Simulation summary

gas-phase reaction Hf(MeCp)(OEt)3 → Hf(MeCp)(OEt)2 + OEt
functional: a collision-limit estimate on r2SCAN-D4//PBE0-D3(BJ)
remark: not checked against measurements
log10(k∞,max/s⁻¹) at 200 °C: -28.7
log10(k∞,max/s⁻¹) at 300 °C: -20.1
log10(k∞,max/s⁻¹) at 400 °C: -14.1

the gas-phase reaction Zr(NHMe)(NMe2)3 → Zr(NMe2)3 + NHMe
functional: a collision-limit estimate on r2SCAN-D4//PBE0-D3(BJ)
remark: not checked against measurements
log10(k∞,max/s⁻¹) at 200 °C: -21.2
log10(k∞,max/s⁻¹) at 300 °C: -14.3
log10(k∞,max/s⁻¹) at 400 °C: -9.4

the gas-phase reaction Cu(hfac)2(NMe3) → Cu(hfac)2 + NMe3, hfac: hexafluoroacetylacetonato
functional: a collision-limit estimate on PBE0-D3(BJ)
remark: not checked against measurements
log10(k∞,max/s⁻¹) at 200 °C: 10.4
log10(k∞,max/s⁻¹) at 300 °C: 11.8
log10(k∞,max/s⁻¹) at 400 °C: 12.8

gas-phase reaction Mg(SH)2 → Mg(SH) + SH
functional: a collision-limit estimate on PBE0-D3(BJ)
remark: not checked against measurements
log10(k∞,max/s⁻¹) at 200 °C: -20.0
log10(k∞,max/s⁻¹) at 300 °C: -13.5
log10(k∞,max/s⁻¹) at 400 °C: -9.0

the gas-phase reaction WOF4(PH3) → WOF4 + PH3
functional: a collision-limit estimate on PBE0-D3(BJ)
remark: not checked against measurements
log10(k∞,max/s⁻¹) at 200 °C: 11.3
log10(k∞,max/s⁻¹) at 300 °C: 12.1
log10(k∞,max/s⁻¹) at 400 °C: 12.7

the gas-phase reaction Ga(OH) → Ga + OH
functional: a collision-limit estimate on CCSD(T)//PBE0-D3(BJ)
remark: not checked against measurements
log10(k∞,max/s⁻¹) at 200 °C: -34.6
log10(k∞,max/s⁻¹) at 300 °C: -25.9
log10(k∞,max/s⁻¹) at 400 °C: -19.7

gas-phase reaction RhCp(cod) → RhCp + cod, cod: 1,5-cyclooctadiene
functional: a collision-limit estimate on r2SCAN-D4//PBE0-D3(BJ)
remark: not checked against measurements
log10(k∞,max/s⁻¹) at 200 °C: -21.8
log10(k∞,max/s⁻¹) at 300 °C: -14.4
log10(k∞,max/s⁻¹) at 400 °C: -9.3

the gas-phase reaction Hf(NH2)4 → Hf(NH2)3 + NH2
functional: a collision-limit estimate on ωB97M-V//PBE0-D3(BJ)
remark: not checked against measurements
log10(k∞,max/s⁻¹) at 200 °C: -31.0
log10(k∞,max/s⁻¹) at 300 °C: -22.5
log10(k∞,max/s⁻¹) at 400 °C: -16.6

the gas-phase reaction SnMeCl3 → SnCl3 + Me
functional: a collision-limit estimate on r2SCAN-D4//PBE0-D3(BJ)
remark: not checked against measurements
log10(k∞,max/s⁻¹) at 200 °C: -10.0
log10(k∞,max/s⁻¹) at 300 °C: -5.1
log10(k∞,max/s⁻¹) at 400 °C: -1.6

gas-phase reaction Mo(CO)5(NCMe) → Mo(CO)4(NCMe) + CO, NCMe: acetonitrile
functional: a collision-limit estimate on r2SCAN-D4//PBE0-D3(BJ)
remark: not checked against measurements
log10(k∞,max/s⁻¹) at 200 °C: 1.0
log10(k∞,max/s⁻¹) at 300 °C: 4.2
log10(k∞,max/s⁻¹) at 400 °C: 6.3

the gas-phase reaction WEt6 → WEt5 + Et
functional: a collision-limit estimate on PBE0-D3(BJ)
remark: not checked against measurements; at the collision or kT/h limit
log10(k∞,max/s⁻¹) at 400 °C: 13.1

gas-phase reaction [HfF4]2 → 2 HfF4
functional: a collision-limit estimate on PBE0-D3(BJ)
remark: not checked against measurements
log10(k∞,max/s⁻¹) at 200 °C: 7.9
log10(k∞,max/s⁻¹) at 300 °C: 9.6
log10(k∞,max/s⁻¹) at 400 °C: 10.8